DFT results

The (11-20) surface of NaBC (space group P63/mmc) (5.6 Å film) was studied in HSE, where its average nearest-neighbor distance equals 1.813 Å, its height difference between the highest and lowest nuclei in the film equals 5.586 Å and its closest atom–atom distance equals 1.406 Å. Within HSE, a (010)-oriented K2CsBr3 surface (space group Immm) (3.4 Å film) is found to have an average nearest-neighbor distance of 3.395 Å, a height difference between the highest and lowest nuclei in the film of 0.000 Å and a closest atom–atom distance of 3.345 Å. Within GGA-PBEsol, the (110) surface of antifluorite Li2S (space group Fm-3m) (12.0 Å film) is found to have an average nearest-neighbor distance of 2.407 Å, a height difference between the highest and lowest nuclei in the film of 9.919 Å and a closest atom–atom distance of 2.371 Å. a (10-11)-oriented Cr6W7 surface (space group R-3m) (4.1 Å film) was studied in r²SCAN, where its average nearest-neighbor distance equals 2.482 Å, its height difference between the highest and lowest nuclei in the film equals 3.596 Å and its closest atom–atom distance equals 2.358 Å. a (110)-oriented Ru3WTi4 surface (space group P4/mmm) (10.8 Å film) was studied in r²SCAN, where its average nearest-neighbor distance equals 2.608 Å, its height difference between the highest and lowest nuclei in the film equals 8.689 Å and its closest atom–atom distance equals 2.511 Å. Within HSE, a (001)-oriented CoNaF3 surface (space group Pnma) (10.7 Å film) (remark: not the ground state) is found to have an average nearest-neighbor distance of 2.066 Å, a height difference between the highest and lowest nuclei in the film of 9.924 Å and a closest atom–atom distance of 1.908 Å. Within r²SCAN, a (100)-oriented In2MgSr2 surface (space group P4/mbm) (7.9 Å film) is found to have an average nearest-neighbor distance of 3.167 Å, a height difference between the highest and lowest nuclei in the film of 6.750 Å and a closest atom–atom distance of 2.962 Å. A sheet of Sn4PtS8Se2 (space group Cm) (1 layer) was studied in r2SCAN+D3(BJ), where its average nearest-neighbor distance equals 2.524 Å, its out-of-plane distance between the outermost atoms equals 3.387 Å, its a-axis lattice constant equals 3.666 Å and its unit-cell parameter b equals 31.60 Å. Within GGA-PBEsol, a slab cut parallel to the (11-20) plane of InZnMg (about 9 Å thick, with Tl for the outermost In) is found to have an average nearest-neighbor distance of 2.833 Å, an out-of-plane distance between the outermost atoms of 8.371 Å and a substituent–host nearest-neighbor distance in the film of 2.872 Å. The (110) surface plane of CuMoO4 (cupric molybdate) (space group Cmcm) (9.6 Å film) was studied in r²SCAN, where its average nearest-neighbor distance equals 1.761 Å, its height difference between the highest and lowest nuclei in the film equals 8.023 Å and its closest atom–atom distance equals 1.736 Å. Within r²SCAN, a (100)-oriented CoYSi surface (space group P4/nmm) (3.9 Å film) is found to have an average nearest-neighbor distance of 2.341 Å, a height difference between the highest and lowest nuclei in the film of 1.996 Å and a closest atom–atom distance of 2.232 Å. a (010)-oriented Cu2TlKCl4 surface (space group I222) (14.7 Å film) was studied in r²SCAN, where its average nearest-neighbor distance equals 2.380 Å, its height difference between the highest and lowest nuclei in the film equals 14.18 Å and its closest atom–atom distance equals 2.111 Å. a (100)-oriented AlPd2Ba surface (space group Pmmn) (6.5 Å film) was studied in GGA-PBEsol, where its average nearest-neighbor distance equals 2.680 Å, its height difference between the highest and lowest nuclei in the film equals 4.747 Å and its closest atom–atom distance equals 2.473 Å. a (110)-oriented NiCr4V5 surface (space group P4/mmm) (6.1 Å film) was studied in r²SCAN, where its average nearest-neighbor distance equals 2.426 Å, its height difference between the highest and lowest nuclei in the film equals 4.080 Å and its closest atom–atom distance equals 2.384 Å. A free-standing 2D crystal of SnVS4 (space group Pmn21) (2 layers) was studied in r2SCAN+D3(BJ), where its average nearest-neighbor distance equals 2.411 Å, its out-of-plane distance between the outermost atoms equals 8.686 Å and its average interlayer spacing equals 5.782 Å. a (001)-oriented Nb2Hf2C3 surface (space group C2/m) (16.0 Å film) was studied in r²SCAN, where its average nearest-neighbor distance equals 2.170 Å, its height difference between the highest and lowest nuclei in the film equals 14.30 Å and its closest atom–atom distance equals 2.032 Å. Within HSE, a (11-20)-oriented ZnCd3S3Te surface (space group P3m1) (4.1 Å film) is found to have an average nearest-neighbor distance of 2.427 Å, a height difference between the highest and lowest nuclei in the film of 3.284 Å and a closest atom–atom distance of 2.265 Å. a (100)-oriented ZnSc2 surface (space group I4/mmm) (6.5 Å film) was studied in r²SCAN, where its average nearest-neighbor distance equals 2.849 Å, its height difference between the highest and lowest nuclei in the film equals 4.879 Å and its closest atom–atom distance equals 2.796 Å. a (10-10)-oriented FeSc6Se2 surface (space group P-62m) (19.0 Å film) was studied in r²SCAN (remark: doubtful: the cells may differ in a second way, such as a distortion that only some of them made, so their differences needn't come from the stated change), where its average nearest-neighbor distance equals 2.704 Å and its closest atom–atom distance equals 2.475 Å. a (110)-oriented Zn2CuTi3 surface (space group P4/mmm) (7.8 Å film) was studied in r²SCAN, where its average nearest-neighbor distance equals 2.638 Å, its height difference between the highest and lowest nuclei in the film equals 5.922 Å and its closest atom–atom distance equals 2.552 Å. Within HSE, the (100) surface plane of GaTaO4 (gallium orthotantalate) (space group C2/m) (18.0 Å film) is found to have an average nearest-neighbor distance of 1.880 Å, a height difference between the highest and lowest nuclei in the film of 17.92 Å and a closest atom–atom distance of 1.747 Å. Within GGA-PBEsol, a slab cut parallel to the (110) plane of Sn (elemental tin) (about 8 Å thick, with Bi for the outermost Sn) is found to have an average nearest-neighbor distance of 3.029 Å, an out-of-plane distance between the outermost atoms of 7.465 Å and a substituent–host nearest-neighbor distance in the film of 3.034 Å. Within GGA-PBEsol, a (100)-oriented Mn4HfAs2 surface (space group P42/mnm) (10.4 Å film) (remark: doubtful) is found to have an average nearest-neighbor distance of 2.426 Å, a height difference between the highest and lowest nuclei in the film of 10.04 Å and a closest atom–atom distance of 2.325 Å. a (11-20)-oriented Zn2Ca2SiGe surface (space group P-6m2) (8.4 Å film) was studied in r²SCAN, where its average nearest-neighbor distance equals 2.590 Å, its height difference between the highest and lowest nuclei in the film equals 6.617 Å and its closest atom–atom distance equals 2.323 Å.